DFT results

| Crystal | Space group | Case | Theory | Remark | Result |
|---|---|---|---|---|---|
| CaY₂Ag₆ | P6/mmm, hexagonal | Vac_Y× center, calculated in a cell of 27 atoms | GGA-PBEsol | - | density of states within about 0.4 eV of the Fermi level 0.540 states/eV per atom |
| Mg3Ag3Zn2 | Immm | (100) surface, 8.3 Å film | HSEsol | - | work function 3.71 eV |
| Pt₅Au₄ | I4/mmm, tetragonal | Vac_Pt× center (next to 6 Au and 6 Pt), 27-atom supercell, Pt-rich conditions | r²SCAN | - | formation energy 0.68 eV |
| HfTiInN | P3̄m1, trigonal | Ti_In× center, calculated in a cell of 32 atoms | N12 | - | density of states within about 0.4 eV of the Fermi level 0.560 states/eV per atom |
| MoNi2Si2 | P4/mbm | (100) surface, 13.4 Å film | GGA-PBEsol | - | density of states within about 0.2 eV of the Fermi level 0.494 states/eV per atom |
| LaSc3Al8 | Cm | neutral Al vacancy (site 4 of 4), 36-atom cell | r²SCAN+SOC | - | density of states within about 0.4 eV of the Fermi level 0.588 states/eV per atom |
| Rb₂NiBr₅(100) slab | I4mm, tetragonal | 18.6 Å thin film | HISS | - | electron affinity 6.25 eV |
| ScCu₄Al | F4̄3m, cubic | Sn_Al center, 1-in-4 replacement | HSE | - | density of states within about 0.4 eV of the Fermi level 0.218 states/eV per atom |
| Mg₄ZnSn₃(110) slab | P4/mmm, tetragonal | 9.1 Å thin film | r²SCAN+D3(BJ)-ATM | doubtful | density of states within about 0.2 eV of the Fermi level 0.251 states/eV per atom |
| CaPdCuGa(112̄0) slab | R3m, rhombohedral | 8.6 Å thin film | GGA-PBEsol | - | work function 3.97 eV |
| SrY₂Sn₉ | P4/mmm, tetragonal | Hf_Y center, 1-in-4 replacement | r²SCAN | - | substitution energy 2.06 eV |
| Mg₅Pd₄Sn | P4/mmm, tetragonal | - | SevenNet-l3i5 (machine-learned potential) | - | elastic constant C44 19.32 GPa; Poisson's ratio (Hill average) 0.419; longitudinal speed of sound in a polycrystal 4.007 km/s; transverse speed of sound in a polycrystal 1.496 km/s; elastic Debye temperature 194.1 K |